Calculated properties

Compound; Space group; System; Theory; Remark; Result
o-HfO₂; No. 29; La substitutional on Hf (La_Hf), M_tot = 1 μ_B at q = 0, M_tot = 0 μ_B at q = -1; DD-r²SCAN; "the same atoms are lower as another defect; such values missed their lab check"; "vertical emission energy for radiative electron capture at charge state 0 4.11 eV; vertical photoionisation energy for hole release from charge state 0 2.76 eV"
Pca21-phase Hf₀.₅Zr₀.₅O₂ doped with 3.12% La and 3.12% Gd (cation-site basis) and containing 1.56% compensating O vacancies (O-site basis); -; σ = 0, Hf₁₅Zr₁₅LaGdO₆₃ SQS (one configuration), lowest path found for P reversal of 32 f.u., no constraint on the path; HSE06 on r²SCAN+rVV10 geometries; 4f levels left out; computed band gap E_g (at the transition state) 5.51 eV
amorphous In-Ga-Zn-O (In:Ga:Zn = 1:3:6); -; O atom (bonded to 1 Ga and 3 Zn at 1.96 to 2.06 Å), defect-free, melt-quenched sample 6; LAK on r²SCAN geometries; "such values missed their lab check; a learned potential made the glass"; ¹⁷O C_Q 3.14 MHz
Nb₄N₃; No. 139; Ag impurity, rich limits from the elemental reference phases or the onset of spontaneous vacancy formation, neglecting secondary compound phases; RPBE on r²SCAN geometries; the same calculation in r2SCAN missed its lab check; "Q (V_Nb mechanism, equilibrium, Nb-rich, from the most stable site) 4.42 eV; activation energy for Nb-vacancy-mediated diffusion at equilibrium under N-rich conditions, referenced to the most stable site 3.04 eV"
hydroxylated hexagonal La2O3(0001), with 10.0 OH per nm²; -; "Al atom (in C2H5Al; bonded to C, and to 3 O of the surface) of the adsorbed product of the step O-H* + O-AlEt2* → (O)2AlEt* + C2H6 (earlier: AlEt3 monomer binds at O-H and loses Et as C2H6), coverage 0.83 per nm²"; PBEsol ΔSCF on r²SCAN+rVV10 geometries; "not checked against measurements; one of several forms of this termination; the surface is metastable, as it has a lower form; the product may have lower forms; a little less sure, as it converged slowly"; ΔE_B(Al 2p3/2) vs. gas-phase Al(C2H5)3 (Al bonded to 3 C) -2.86 eV
layered hexagonal (held flat) GaN with Ca on 8.33% of the cation sites and Hf on 8.33% of the cation sites; -; clamped to the wurtzite phase's (0001) plane at 0% biaxial strain, one quasi-random Ga40Ca4Hf4N48 cell; HSE06 on r²SCAN+rVV10 geometries; this method missed its lab check; computed band gap E_g (counting any defect levels) 2.71 eV
4H-SiC; P63mc; Be on Si's site next to vanadium (V, which isn't a vacancy) on Si's site, 4H polytype, charge 0, spin 1/2, on the hexagonal site of Si and the quasi-cubic site of Si, about C1 symmetry, nucleus: Si with 4 C at 1.86 to 1.90 Å, 1.86 Å from the atom with the most spin, the 2nd highest in isotropic coupling's size of 3 such; DD-PBE0 on HSE06 geometries; -; atomic spin population (Voronoi partitioning) 0.006 electrons
thermal ALD of Rh from Rh(MeCp)(1,3-chd) and O₃ (precursor first) on Rh(111); -; doses: 10 Pa for 2 s then 100 Pa for 10 s, with 5 s purges, chd: 1,3-cyclohexadiene; a mean-field microkinetic model on r²SCAN+rVV10//rev-vdW-DF2 (worse than guessing on published processes); "this model missed its lab check; the model has no sink for the precursor's carbon, so any that stays limits growth; no sign that the precursor is stable; the slab's lower magnetic state isn't used"; T_max of the ALD window (temperature scan from 50 to 400 °C) 400 °C
a-InGaO (In:Ga = 1:2); -; "In atom (neighbours O at 2.02, 2.10, 2.10 and 2.55 Å; H at 1.84 Å; nearest metal Ga at 2.99 Å; 1.84 Å from the defect) at an O vacancy holding one H (charge 0; as H on metal; the missing O was bonded to 2 In and 2 Ga; nearest metals Ga at 1.8 Å, In at 2.0 Å, In at 2.3 Å, Ga at 2.5 Å and Ga at 3.7 Å)"; LAK on r²SCAN geometries; "a learned potential made the glass; it may ionize in a larger cell; this form is never the stable one in HSE06"; "local s spin magnetization inside the PAW sphere 0.007 electrons; p-orbital spin population in the atom's PAW sphere 0.016 electrons; d contribution to the atomic spin moment inside the PAW sphere 0.004 electrons"
Li/P co-substituted wurtzite AlN with cation-site fractions of 4.17% Li and 4.17% P; -; fully relaxed, one Al₄₄Li₂P₂N₄₈ SQS, uniform switching through the layered hexagonal (P6_3/mmc) structure; r²SCAN+rVV10; -; "volume per cation site (TS) 19.40 Å3; c/a ratio in the transition-state geometry 1.289; computed band gap E_g (at the transition state) 2.90 eV"
pristine TiC(100); -; ordered monolayer of the thiol C4H10S (R-SH → RS* + ½ H2, R = butyl); r²SCAN+rVV10 on rev-vdW-DF2 geometries; this kind of calculation missed its lab check; packing density with the lowest energy per molecule among 3.57, 4.29 and 5.36 3.57 molecules/nm²
intermediate of the proton-transfer (protolysis) reaction Ta(OH)₃Cl₂ + H₂O → Ta(OH)₄Cl + HCl in the gas phase; -; singlet, whose only reacting bonds are the old H-O and the new Ta-O, off the path; ωB97X-D3(BJ); -; "ΔS with respect to the free reactants at 298 K and 1 bar -149.1 J/(mol K); q_Hirshfeld (first reactant fragment) -0.12 e"